oxygen interstitial (O_i) in amorphous In2O3, avg. over sites | HSE06 (relaxed in HSE06) (remark: a learned potential made the glass; not checked against measurements, and a related check on crystals missed; the RPA puts such levels lower in energy) | (0/2-) charge transition level below the CBM: 0.63 eV
V_O in a-In-Ta-O (In:Ta = 5:1), avg. over sites | hybrid DFT (HSE06) (remark: a learned potential made the glass; not checked against measurements; the RPA puts such levels lower in energy; single trapped electrons weren't searched, and may be lower in hybrids; some of its traps are shallow in r2SCAN, and may ionise in a larger cell; at some sites another trap is over 1 eV lower) | (2+/0) charge transition level below the CBM: -0.36 eV | (+2/0) charge transition level below the conduction band minimum, after any downhill hop in each charge state: -0.40 eV
single Ga-for-B substitution adjacent to adsorbed atomic hydrogen in a monolayer of hexagonal BN in vacuum | hybrid DFT (HSE06) (remark: the conduction band edge is a weakly bound state; such values missed their lab check) | (+/0) charge transition level below the CBM: 4.57 eV | (0/-) charge transition level below the CBM: 3.06 eV
an O vacancy in amorphous In-Ga-Zn oxide (In:Ga:Zn = 3:2:1), 174-atom sample no. 6 | HISS (remark: a learned potential made the glass; not checked against measurements) | defect level +2/0 below EC (positive = below the CBM), with each charge state at its minimum-energy site: -0.30 eV
H_i defect in amorphous In-W oxide, cation ratio In:W = 14:1, 156-atom supercell, sample 4 | HSE06 (relaxed in HSE06) (remark: a learned potential made the glass; not checked against measurements; the RPA puts such levels lower in energy) | (+1/-1) transition level below the conduction band minimum (most stable site for each charge state, hydride only for charge -1): -1.11 eV | defect level +1/-1 below EC (positive = below the CBM), with each charge state at its minimum-energy site: -0.64 eV
a-InGaZnO (In:Ga:Zn = 1:1:2) with one O atom replaced by Cl, first shell of the O site before the defect is introduced: Ga at 1.88 Å, Zn at 2.02, 2.07 and 2.08 Å | DD-PBE0 (remark: a learned potential made the glass; not checked against measurements; one site in one model; one of its charges may have a lower form; may include the glass's own relaxation) | (+/-) charge transition level below the CBM: -0.97 eV
hydrogen interstitial (H_i) in a-In-Hf-Zn-O with In:Hf:Zn = 3:1:2, 145-atom supercell, sample 6 | DD-PBE0 (remark: a learned potential made the glass; not checked against measurements) | (+1/-1) transition level below the conduction band minimum (most stable site for each charge state, hydride only for charge -1): -0.48 eV | defect level +1/-1 below EC (positive = below the CBM), with each charge state at its minimum-energy site: 0.11 eV
an O vacancy in amorphous In-Zn oxide (In:Zn = 1:2), 156-atom sample no. 1 | HISS (remark: a learned potential made the glass; not checked against measurements) | defect level +2/0 below EC (positive = below the CBM), with each charge state at its minimum-energy site: -0.24 eV
H_i defect in amorphous In-Si oxide, cation ratio In:Si = 14:1, mean across samples | HSE06 (relaxed in HSE06) (remark: a learned potential made the glass; not checked against measurements; the RPA puts such levels lower in energy; some of its traps are shallow in r2SCAN, and may ionise in a larger cell) | defect level +1/-1 below EC (positive = below the CBM), with each charge state at its minimum-energy site: -0.96 eV
a-InGaZnO (In:Ga:Zn = 1:3:2) with one O atom replaced by Cl, fourfold-coordinated O site, originally 1.79 Å from Ga, 1.94 and 2.10 Å from two Zn, 2.41 Å from In | HSE06 (relaxed in HSE06) (remark: a learned potential made the glass; not checked against measurements; one site in one model; one of its charges may have a lower form; the ion has left its site, so it's more like an interstitial near a neutral vacancy; includes a lasting rearrangement of the glass) | (+/-) charge transition level below the CBM: 0.25 eV
self-trapped holes (a peroxide at charge +2) in amorphous In-Ga oxide (In:Ga = 1:5), on atoms within a few Å of an O site at the VBM, initially bonded to Ga (1.85 Å), Ga (1.90 Å) and In (2.23 Å) | DD-PBE0 (remark: a learned potential made the glass; not checked against measurements, and a related check on crystals missed; one site in one model) | (2+/0) charge transition level below the CBM: 2.79 eV | (2+/0) charge transition level above the VBM: 1.66 eV
oxygen interstitial (O_i) in amorphous InGaZnO4, at a site where it rests at charge 0 as a peroxide ion, with O bonded to Ga at 2.00 Å, Zn at 2.28 Å, and O bonded to Ga at 1.93 Å, Zn at 2.14 Å, In at 2.43 Å | hybrid DFT (HSE06) (remark: a learned potential made the glass; not checked against measurements, and a related check on crystals missed; the RPA puts such levels lower in energy; one site in one model) | (0/2-) charge transition level below the CBM: 1.01 eV